Calculated properties

Formula  Space group  Case  Theory  Surface energy [J m-2]
Co4Ni3  R3  (41-50) surface  r2SCAN+rVV10  2.94
C15 ZrZn$_2$(100) surface  -  -  DFT-r2SCAN  1.80
LiCaP(101) surface  Pnma, #62  -  r2SCAN+U  0.97
Sc$_2$BC$_2$(110) surface  I4/mmm, #139  -  DFT-r2SCAN  1.30
NdFe4Co intermetallic  No. 187  (11-20)-oriented surface  DFT-r2SCAN  1.85
SrAg4Cd  P-6m2  (11-20) surface  DFT-PBEsol  0.88
TiIrSi  Pnma  (101) surface  DFT-r2SCAN  2.36
Ag$_2$MnSiS$_4$(121) surface  I-4, #82  -  DFT-r2SCAN  0.54
Zr$_3$AlC(023) surface  Cmcm, #63  -  DFT-r2SCAN  1.98
ZnSnAsP(110) surface  I2$_1$2$_1$2$_1$, #24  -  DFT-r2SCAN  0.74
WOI$_2$Br(40-3) surface  C2/m, #12  -  DFT-r2SCAN  0.04
Th$_3$In$_2$C(111) surface  Cmmm, #65  -  DFT-r2SCAN  1.01